r2SCAN molecular dynamics gives the recoil ejection of Si from the surface of bare Si(111), with adatoms and rest atoms (2×2) (kick along the outward normal to the outermost Si, 4 Si-Si bonds to the surface, 1.54 nm² cell at 0 K) (remark: this method missed its lab check on differences between elements' cohesive energies) an E_th for recoil ejection of 6.72 eV and a recoil threshold energy normalised by the frozen-atom removal energy of 1.12.

r2SCAN molecular dynamics predicts that the recoil ejection of ZnBr from the surface of initially clean amorphous InGaZnO4 in which O is replaced by 2 Br, 0.9 per square nanometre (outward-normal kick to the whole ZnBr group incl. shared ligands, 2 Zn-O, 1 Zn-Br and 1 Br-Zn bonds to the surface, Zn 1.53 Å below the highest atom, 1.16 nm² cell, 0 K) (remark: not checked against measurements; a weaker kick sends it skimming sideways, and might free it in the end; a learned potential made the glass; the threshold for a recoil of one of its atoms alone could be quite different) has an E_th for recoil ejection of 11.9 eV and a recoil threshold energy normalised by the frozen-atom removal energy of 1.81.

r2SCAN molecular dynamics predicts that the recoil ejection of O from the surface of hydroxylated monoclinic HfO2(001), with 7.6 bridging OH per nm² (kick along the outward normal to the O atom, which has 2 O-Hf bonds to the surface and lies 0.78 Å below the highest atom, 1.06 nm² cell at 0 K) (remark: not checked against measurements) has an E_th for recoil ejection of 11.2 eV and a recoil threshold energy normalised by the frozen-atom removal energy of 1.15.

r2SCAN molecular dynamics predicts that the recoil ejection of Cl from the surface of Cl/Al(111) at a coverage of 1.2 atoms/nm² (Cl knocked outward at 0° to the surface normal, no atom higher, 1 Cl-Al bond to the substrate, 0.83 nm² supercell at 0 K) (remark: this method missed its lab check on differences between elements' cohesive energies; the fragment may still share charge with the slab where its flight was stopped) has an E_th for recoil ejection of 4.58 eV and a recoil threshold energy normalised by the frozen-atom removal energy of 1.29.

r2SCAN molecular dynamics predicts that the recoil ejection of Ru from the surface of clean Ru(10-10) (kick along the outward normal to Ru, 10 Ru-Ru bonds to the surface, 0.68 Å below the highest atom, 0.92 nm² cell at 0 K) (remark: this method missed its lab check on differences between elements' cohesive energies; r2SCAN probably overstates the slab's magnetism) has an E_th for recoil ejection of 8.65 eV and a recoil threshold energy normalised by the frozen-atom removal energy of 1.06.

r2SCAN molecular dynamics predicts that the recoil ejection of N from the surface of AlN(10-10), with one OH on each top Al and one H on each top N (kick along the outward normal to the N atom, which has 4 N-Al bonds to the surface and lies 3.08 Å below the highest atom, 0.93 nm² cell at 0 K) (remark: not checked against measurements; it probably has to squeeze past another atom) has an E_th for recoil ejection of 18.9 eV and a recoil threshold energy normalised by the frozen-atom removal energy of 1.60.